Computed values

At the PBE0@PBE level, Ga₂AlP₂As [#156] shows a calculated band gap of 2.50 eV.

At the DFT (PBEsol) level, ZnGeO₃ [#148] (keeping the ZnSnO₃ lattice) shows a calculated band gap of 0.78 eV.

At the HSE06@PBE level, Mg3F2Br4 [I4/mmm] (+2.4% biaxial strain in the (001) plane) shows a calculated band gap of 4.41 eV.

According to PBE+D3(BJ), AgCuAs2S2 [Pmn21] has a calculated band gap of 0.00 eV.

According to LAK, Zr₂SbN₂ [#139] (at a pressure of 2 GPa) has a calculated band gap of 0.00 eV.

According to DFT-LDA, Ga₂AlAs₃ [#156] has a calculated band gap of 0.78 eV.

At the mBJ level, Sn2GeSi3N8 [Pm] shows a calculated band gap of 2.84 eV.

At the HSE06@PBE level, BaSnF₆ [#148] shows a calculated band gap of 7.85 eV.

At the DFT (PBEsol) level, Li₃SbO₄ [#139] (biaxially strained by +2.4% in the (001) plane) shows a calculated band gap of 1.79 eV.

At the rSCAN level, rock salt SrS [#225] shows a calculated band gap of 2.91 eV. When it is measured, the band gap is 4.1 eV (298 K).

According to PW91, TiHfO4 [Cmmm] has a calculated band gap of 2.13 eV. Experiment gives TiHfO4 (orthorhombic, Pbcn) an optical gap of 3.42 eV (film, annealed, indirect allowed transition, XPS Hf:Ti 0.38:0.62, optical absorption).

According to PBE+D3(BJ), Ge₅SiN₈ [#166] (+3% biaxial strain parallel to (0001), zero out-of-plane strain) has a calculated band gap of 1.30 eV.

At the HSE06@PBE level, baddeleyite-type HfO₂ (biaxially strained by +1% in the (010) plane) shows a calculated band gap of 5.88 eV. In experiments on unstrained HfO2 (monoclinic, P21/c), the band gap is 6.0 eV (approximate).

According to HSE06 hybrid DFT, a two-dimensional (2D) nanosheet of WMoSe₄ has a calculated band gap of 2.09 eV.

At the DFT (PBEsol) level, CrMo7N8 [P3m1] shows a calculated band gap of 0.00 eV.

According to PW91+SOC, Ag₂Cu₃AuSn₂ [#6] has a calculated band gap of 0.00 eV.